Simulation summary

[HSE06+D3] triclinic C10H6S2 [P-1]: lattice parameter a = 5.798 Å, lattice parameter b = 7.773 Å, length of lattice vector c = 9.578 Å, calculated density = 1.508 g cm⁻³, mean nearest-neighbour (NN) spacing = 1.220 Å, minimum first-shell coordination distance d_min of S = 1.718 Å